Simulation summary

| crystal | space group | case | experimental value | functional | remark | result |
|---|---|---|---|---|---|---|
| Nb5S8 | - | sheet, +0.8% biaxial strain in its plane | - | DFT (PBE) | doubtful | DOS within ~0.2 eV of EF 0.378 states/eV per atom |
| InGa2AlSe6 | R3 | +0.8% biaxial strain in the (0001) plane | - | optB88-vdW | doubtful | DOS within ~0.2 eV of EF 0.015 states/eV per atom |
| WNb2TaC4 | Pmm2 | - | - | DFT (PBE) | - | DOS within ~0.2 eV of EF 0.629 states/eV per atom |
| tantalum(IV) telluride | - | sheet, in-plane εxx = εyy = +4.5% | - | DFT-LDA | - | DOS within ~0.2 eV of EF 0.925 states/eV per atom; strain energy per atom 42.76 meV per atom; avg. in-plane σ2D (tension > 0) 4.066 N/m |
| Pt2BeAg | Fm-3m | - | - | DFT (PBE) | doubtful | DOS within ~0.2 eV of EF 0.177 states/eV per atom |
| PdCo | Cmmm | +2% [001] uniaxial strain | unstrained PdCo (phase not stated): ordered moment 1.97 μB (for Co, neutron diffraction) | DFT (PBEsol) | - | DOS within ~0.2 eV of EF 0.999 states/eV per atom; spin polarization ratio near the Fermi energy -74.03 %; maximum atom-resolved spin moment 1.895 Bohr magnetons; strain energy per atom 2.196 meV per atom; stress along the uniaxial loading direction (positive for tension) 2.787 GPa |
| InAg | C2/m | - | - | LDA (VWN) | - | DOS within ~0.2 eV of EF 0.309 states/eV per atom; average band velocity magnitude at EF 12.07 10⁵ m/s |
| Pb4C3Ge | Amm2 | -3% biaxial strain in the (010) plane | - | rev-vdW-DF2 | - | DOS within ~0.2 eV of EF 0.199 states/eV per atom; strain energy per atom 14.83 meV per atom; mean in-plane stress σ∥ (positive = tensile) -3.382 GPa |
| Nb2SSe2Te | P3m1 | -0.5% biaxial strain in the (0001) plane | - | PBE+D3(BJ) | - | DOS within ~0.2 eV of EF 0.965 states/eV per atom; strain energy per atom 0.761 meV per atom; mean in-plane stress σ∥ (positive = tensile) -0.900 GPa |
| Ir3Gd | Pm-3m | - | - | DFT-LDA | - | DOS within ~0.2 eV of EF 1.013 states/eV per atom; average band velocity magnitude at EF 4.467 10⁵ m/s; spin polarization ratio near the Fermi energy 7.31 %; maximum atom-resolved spin moment 7.062 Bohr magnetons |
| V2F | Fmmm | - | - | DFT (PBEsol) | - | DOS within ~0.2 eV of EF 0.812 states/eV per atom; average band velocity magnitude at EF 3.027 10⁵ m/s |
| NaVS2 | R-3m | on the lattice of NaVSe2 | - | DFT (PBEsol) | - | DOS within ~0.2 eV of EF 1.063 states/eV per atom; average band velocity magnitude at EF 0.845 10⁵ m/s; spin polarization ratio near the Fermi energy 100 %; maximum atom-resolved spin moment 1.912 Bohr magnetons |